Simulation summary

Ta3NbSe8 (R3m) by r2SCAN+D3(BJ) => average volume per atom 22 Å^3/atom
W2AlC (P63/mmc), -1.5% biaxial strain in the (10-10) plane by r2SCAN => near-Fermi-level density of states (DOS, window half-width ≈ 0.2 eV) 0.552 states/eV per atom, elastic strain energy 7.779 meV per atom, avg. in-plane stress (+ = tension) -6.609 GPa
RhAu (P4/mmm) by r2SCAN => average volume per atom 16 Å^3/atom
TiSSe (Pnma) by HSE06 => calculated minimum direct energy gap 0.891 eV
HfPdGa2 (P4/mmm) by SevenNet-0 (machine-learned potential) => average volume per atom 17 Å^3/atom
Zr3C2 (P-3m1), -1.5% biaxial strain in the (11-20) plane by PBEsol => near-Fermi-level density of states (DOS, window half-width ≈ 0.2 eV) 0.471 states/eV per atom, elastic strain energy 6.730 meV per atom, avg. in-plane stress (+ = tension) -4.851 GPa
Mg2Cd3HgTe6 (P3m1) by TPSS => calculated minimum direct energy gap 0.686 eV
CuSiS3 (C2/m) by rVV10 (remark: without LO-TO splitting) => highest optical phonon frequency at Γ 543 cm-1